{"formula": "aqueous-phase ligand exchange [Pd(H2O)4]²⁺ + C3H3N2⁻ → [Pd(C3H4N2)(OH)(H2O)2]⁺ + H2O", "case": "ligand, in any protonation state: imidazole", "xc": "ωB97M-V/C-PCM//B3LYP-D4 with no outer waters", "remark": "the same calculation in ωB97M-V/SMD missed its lab check", "log10 of the complex formation constant at 25 °C": 38.2}
{"formula": "gas-phase addition TS for CrO2Cl2 + H2O → CrO(OH)2Cl2", "case": "singlet-state reaction", "xc": "ωB97X-D3(BJ)", "imaginary frequency ν‡ (absolute value) [1/cm]": 1330, "net Hirshfeld charge on the first reactant moiety [e]": -0.02}
{"formula": "methylated a-SiO2 slab modeling SiOCH, bearing 2.8 Si-CH3 groups and 1.4 OH groups per nm²", "case": "RuO4 adsorbed on a full inhibitor layer of octylphosphonic acid (bound by OctPO3H2 + OH* → PC8H18O3* + H2O; 0.7 per nm²), simulation cell cross-section 1.45 nm²", "xc": "transition-state theory on optB88-vdW//r2SCAN+rVV10", "remark": "not checked against measurements; one patch of a glass that a learned potential made; the slab may have a lower form; with estimated vibrations", "k_B T² d ln k_des/dT for molecular desorption at 250 °C [eV]": 0.37, "log10 of the rate coefficient for molecular desorption in s⁻¹ at 150 °C": 10.9, "log10 of the rate coefficient for molecular desorption in s⁻¹ at 250 °C": 11.8, "log10 of the rate coefficient for molecular desorption in s⁻¹ at 350 °C": 12.4}
{"formula": "CF3CH2⁺ (rearranged) + F dissociation channel of gas-phase CH2FCF3⁺", "case": "parent molecule: 1,1,1,2-tetrafluoroethane", "xc": "ωB97M-V//ωB97X-D3(BJ)", "remark": "not checked against measurements", "ΔE of dissociation at 0 K [eV]": 1.67}
{"formula": "F_O defect at a head-to-tail 90° (101) domain wall in tetragonal PbTiO3", "case": "q = +1, defect site (0.5, 0.5, 0) in the nonpolar parent cell, 89 Å² of wall per defect", "xc": "r2SCAN+rVV10", "remark": "not checked against measurements; a lower bound", "total barrier to moving the same area of domain wall with no defect present [eV]": 0.043}
{"formula": "amorphous In-Ga-Zn oxide (In:Ga:Zn = 1:3:2)", "case": "O atom (bonded to 1 Ga and 2 Zn; 3.17 Å from the defect) at an O vacancy holding one H (charge -1; as H on metal; the missing O was bonded to 1 In, 1 Ga and 2 Zn; nearest metals Ga at 1.5 Å, Zn at 1.9 Å, Zn at 2.6 Å, In at 2.7 Å and Ga at 3.6 Å)", "xc": "r2SCAN", "remark": "such values missed their lab check; a learned potential made the glass; it may ionize in a larger cell; metals trap two of the electrons, and in HSE06 such forms are almost never as stable as charge +1", "nuclear quadrupole coupling constant C_Q of ¹⁷O [MHz]": 4.06, "η (EFG)": 0.43}
{"formula": "Rh3Te4", "sg": "#12", "case": "relaxed using the r2SCAN functional, b the shortest axis and a the longest", "xc": "HSE06 + Boltzmann transport with a constant relaxation time", "remark": "the same calculation in r2SCAN missed its lab check on Hall coefficients for a constant mean free path; a component's sign depends on the scattering that is assumed", "directionally averaged low-field Hall coefficient R_0 at T = 295 K [×10⁻¹⁰ m³/C]": 1.87}
{"formula": "aluminum", "sg": "#225", "case": "defect pair of ruthenium and off-center fluorine, each replacing one aluminum atom,, 3.42 Å pair in a 108-site cell, parent sites 2.82 Å apart, 1 host atom common to both first shells, F–Al coordination number 3", "xc": "r2SCAN", "relaxation volume difference ΔΩ_rel (pair minus sum of isolated defects) [Å^3]": 1.6, "max. displacement of a matrix atom [Å]": 0.23, "Ru Bader charge [e]": -3.37, "nearest Ru–Al separation [Å]": 2.61, "offset Δr(Ru) from the lattice site [Å]": 0.20, "F Bader charge [e]": -1.05}
{"formula": "the aqueous cleavage of the Si-N bond of SiF-NH at a corner of the cage Si4(NH)6, whose other corners bear H (a cluster model of silicon nitride) by water", "case": "3 further explicit waters, in pure water, associative path", "xc": "PBE0-D3(BJ)/SMD//B3LYP-D4", "remark": "this method missed its lab check; the change with temperature is unreliable; ωB97M-V's Si-N barriers are far below those from measured etch rates", "log10 of the pseudo-first-order Eyring rate constant per bond in s⁻¹ at 80 °C in pure water": 1.3, "log10 of the pseudo-first-order Eyring rate constant per bond in s⁻¹ at 160 °C in pure water": 1.7}
{"formula": "hydrogenated amorphous silicon carbonitride (SiCN:H) with 39% H (modelled as Si36N22C28H54)", "case": "reaction Si-C + H2S → Si-SH + H-C of one molecule with one Si-C bond, at one 1.89 Å bond picked for a low transition state and for a low product, with the attacked Si bonded to 1 H, 1 N and 2 C, and the leaving C to 1 H and 3 Si at angles of 90°, 110° and 146° to the bond", "xc": "transition-state theory on r2SCAN+rVV10", "remark": "not checked against measurements; the glass is a bond-switching model; rough, as the saddle's unstable mode wasn't resolved; no tunnelling or back reaction", "log₁₀(k_0/s⁻¹) at 25 °C, with the zero-point term absorbed into the prefactor k_0": 11.1, "decadic logarithm of the rate coefficient in s⁻¹ for a molecule in the site neighbouring the bond at 400 °C": -1.3, "lg r at 400 °C (reaction frequency r per bond in s⁻¹, gas uptake equilibrated at 1 bar)": -4.5, "log₁₀(k_0/s⁻¹) at 400 °C, with the zero-point term absorbed into the prefactor k_0": 11.2, "decadic logarithm of the rate coefficient in s⁻¹ for a molecule in the site neighbouring the bond at 900 °C": 4.0, "lg r at 900 °C (reaction frequency r per bond in s⁻¹, gas uptake equilibrated at 1 bar)": -0.1}
{"formula": "CH2CHCC adsorbed on Si-terminated PtSi(011) (axes b < a < c)", "xc": "r2SCAN+rVV10//rev-vdW-DF2", "remark": "the same calculation in rev-vdW-DF2 missed its lab check; the surface itself rearranges", "formation energy relative to CH4(g) and H2(g) [eV]": 5.70}
{"formula": "amorphous 10:1:1 indium-gallium-zinc oxide", "case": "In atom (bonded to 5 O; 3.81 Å from the defect) at an O vacancy (charge +2; the missing O was bonded to 3 In; nearest metals In at 1.9 Å, In at 2.2 Å, In at 2.6 Å, In at 3.5 Å and In at 3.7 Å)", "xc": "LAK on r2SCAN geometries", "remark": "such values missed their lab check, which had only other elements; a learned potential made the glass; the structure isn't a minimum in HSE06; includes a lasting rearrangement of the glass; the sign means little, as η is near 1", "QCC C_Q for In-115 [MHz]": -201}
{"formula": "6-atom Al cluster on clean beta-phase Mo2N(001)", "case": "energetically preferred 3D or upright adsorption geometry", "xc": "PBEsol", "minimum Al-Al interatomic distance in the cluster [Å]": 2.62, "minimum distance to surface N atoms [Å]": 1.96, "cluster charge by Bader (QTAIM) partitioning [e]": 2.76, "sum of the Hirshfeld spin moments of the cluster atoms [μ_B]": 0.0, "adhesion energy from a single-point free-cluster reference at the supported geometry (positive if bound) [eV]": 13.89}
{"formula": "reaction Ti(CH3)* → Ti* + CH3* on Si-terminated C49-TiSi2(021) (axes a < c < b)", "xc": "RPBE//rev-vdW-DF2", "forward barrier E_a,fwd, referenced to the adsorbed reactant [eV]": 1.24}
{"formula": "uncovered (111) face of rhodium", "case": "surface Rh atom (bonded to 9 Rh, and to C and Mo of the adsorbate; 0.2 Å above the adsorbate-free surface's top heavy atom; one of 4 alike) beside reacted Mo(CO)6 (split into C4MoO4 (on Rh) and 2 × CO (on Rh)), adsorbed at a surface density of 1.01 × 10¹⁴ per cm²", "xc": "r2SCAN on r2SCAN+rVV10 geometries", "remark": "other products may be lower", "Bader effective charge of rhodium in the ground state [e]": 0.02, "final-state Bader charge of Rh, including the core-hole charge [e]": -0.09, "range (max − min) of Rh 3d5/2 shifts over like atoms in the initial-state approximation [eV]": 0.33}
{"formula": "wurtzite Al0.75Sc0.25N doped with O (6.25% of anion sites), charge-compensated by cation vacancies (2.08% of cation sites)", "case": "(0001) film, -2% biaxial strain, one Al35Sc12N45O3 SQS", "xc": "r2SCAN+rVV10", "remark": "this method missed its lab check", "ordinary component of the high-frequency dielectric tensor, E ⊥ c": 4.64, "electronic dielectric constant along [0001]": 4.80}